DFT results

PBEsol ΔSCF on r2SCAN+rVV10 geometries gives a Si atom (bonded to 3 H and N) of intact adsorbed SiH3(NMe2) on clean Si(100)-p(2×2) surface with asymmetric dimers (surface coverage 0.85 nm⁻²) (remark: its lab check passed, but had no case like this; at best metastable, as a reacted form is lower) a Si 2p3/2 binding energy (referenced to the vacuum level of the adsorbate-free surface, calibrated to one measured line) of 106.10 eV and a Si 2p3/2 BE shift from the substrate signal of 1.76 eV.
r2SCAN ΔSCF on r2SCAN+rVV10 geometries predicts that a surface Si atom (bonded to O and 2 C, and to O of the adsorbate; 1.3 Å below the adsorbate-free surface's top heavy atom) beside reacted acetone (turned into C4H9O (with CH3 from the slab, on Si)) on TMS-functionalized α-cristobalite SiO2(101) with 2.4 O-TMS and 2.4 OH per nm² (surface coverage 0.61 nm⁻²) (remark: its lab check passed, but had no case like this; one of several forms of this termination; other products may be lower) has a Si 2p3/2 binding energy (referenced to the vacuum level of the adsorbate-free surface, calibrated to one measured line) of 106.07 eV, a Si 2p3/2 BE shift from the substrate signal of -1.77 eV, an initial-state Si 2p3/2 chemical shift referenced to the substrate signal of -1.55 eV and a core-hole screening contribution to the Si 2p3/2 BE shift relative to the substrate signal of -0.22 eV.
PBEsol ΔSCF on r2SCAN+rVV10 geometries predicts that a surface Si atom (bonded to 3 Co and 3 Si, and to Co of the adsorbate; 0.1 Å above the adsorbate-free surface's top heavy atom) beside reacted Co2(CO)8 (split into 2 × C4CoO4 (on Co and Si)) on bare CoSi2(111), ending in a Si-Co-Si trilayer (coverage 0.91 per nm²) (remark: its lab check passed, but had no case like this; other products may be lower) has a Si 2p3/2 binding energy (referenced to the Fermi level, calibrated to one measured line) of 99.33 eV and a Si 2p3/2 BE shift from the substrate signal of -0.24 eV.
RPBE ΔSCF on r2SCAN+rVV10 geometries gives a surface Si atom (bonded to 4 Ni and Si, and to C of the adsorbate; 0.2 Å above the adsorbate-free surface's top heavy atom; one of 2 alike) beside reacted GaEt3 (split into C2H5Ga (on Ni) and 2 × C2H5 (on Si)) on pristine NiSi(010) in the Pnma setting with b as the smallest lattice parameter (surface coverage 0.89 nm⁻²) (remark: its lab check passed, but had no case like this; the thin slab distorts; the surface is metastable, as it has a lower form; other products may be lower) a Si 2p3/2 binding energy (referenced to the Fermi level, calibrated to one measured line) of 99.28 eV and a Si 2p3/2 BE shift from the substrate signal of -0.39 eV.
PBEsol ΔSCF on r2SCAN+rVV10 geometries gives a surface Si atom (bonded to 4 N, and to O of the adsorbate; 1.7 Å below the adsorbate-free surface's top heavy atom) beside intact adsorbed butanal on amorphous Si3N4 with 4.3 NH2 and 4.3 NH per nm² (coverage 0.86 per nm²) (remark: its lab check passed, but had no case like this; one small patch, and a learned potential made the glass; the surface is metastable, as it has a lower form; at best metastable, as a reacted form is lower) a Si 2p3/2 binding energy (referenced to the vacuum level of the adsorbate-free surface, calibrated to one measured line) of 105.30 eV and a Si 2p3/2 BE shift from the substrate signal of 0.19 eV.
PBEsol ΔSCF on r2SCAN+rVV10 geometries predicts that a Si atom (bonded to 3 H and N) of intact adsorbed SiH3(NEt2) on amorphous Al2O3 with 7.2 OH per nm² (coverage 0.90 per nm²) (remark: its lab check passed, but had no case like this; one small patch, and a learned potential made the glass; the surface is metastable, as it has a lower form) has a Si 2p3/2 binding energy (referenced to the vacuum level of the adsorbate-free surface, calibrated to one measured line) of 106.65 eV.
r2SCAN ΔSCF on r2SCAN+rVV10 geometries predicts that a Si atom (bonded to 3 Cl and Si, and to Si of the surface) of intact adsorbed Si2Cl6 on TiSi2(001) (Strukturbericht C54, clean surface) (surface coverage 0.64 nm⁻²) (remark: its lab check passed, but had no case like this; the thin slab distorts; the surface is metastable, as it has a lower form; partly dissociated, with a bond stretched by over 18%; at best metastable, as a reacted form is lower; a bond of the surface opens) has a Si 2p3/2 binding energy (referenced to the Fermi level, calibrated to one measured line) of 101.31 eV, a Si 2p3/2 BE shift from the substrate signal of 2.34 eV, an initial-state Si 2p3/2 chemical shift referenced to the substrate signal of 2.04 eV and a core-hole screening contribution to the Si 2p3/2 BE shift relative to the substrate signal of 0.30 eV.
RPBE ΔSCF on r2SCAN+rVV10 geometries gives a Si atom (in Cl4Si2; bonded to 2 Cl and Si, and to O of the surface) of reacted Si2Cl6 (split into Cl4Si2 (on O and Ru) and 2 × Cl (on Ru)) on Ru(0001), with a quarter layer of O in hcp hollows (2×2) (coverage 0.99 per nm²) (remark: its lab check passed, but had no case like this; other products may be lower) a Si 2p3/2 binding energy (referenced to the Fermi level, calibrated to one measured line) of 101.31 eV.